Calculations on the etch step (*O)3Si(NH2) + H2O(g) → (*O)2Si(NH2)(OH) + *OH (H2O breaking the Si-O back bond) on low-cristobalite SiO2(101) carrying 4.9 single silanol (≡Si–OH) sites per nm² (1.63 nm² surface cell) with transition-state theory on HSE06-D3(BJ)//r²SCAN+rVV10 (remark: r2SCAN+rVV10 missed its lab check on barriers) yield a log10 of the rate constant of crossing the barrier in s⁻¹ (from the adsorbed state, 25 °C) of -18.4, a log10 of the rate constant of crossing the barrier in s⁻¹ (from the adsorbed state, 250 °C) of -5.3 and a log10 of the rate constant of crossing the barrier in s⁻¹ (from the adsorbed state, 600 °C) of 1.8.

Calculations on a Co atom (in C12H10Co2O6; bonded to 6 C and Co) of reacted dicobalt hexacarbonyl tert-butylacetylene (rearranged) on pristine monoclinic HfO2(-111) (adsorbate coverage of 0.76 per nm²) with HSE06 ΔSCF on r²SCAN+rVV10 geometries (remark: its lab check passed, but had no case like this; its calibration, in a metal, may not carry over; other products may be lower; less sure, as electrons probably drifted into a level that the hole pulls down; less sure for a transition metal in a compound) yield a core-level Co 2p3/2 binding energy (from the vacuum level of the adsorbate-free surface, calibrated to one measured line) of 786.53 eV.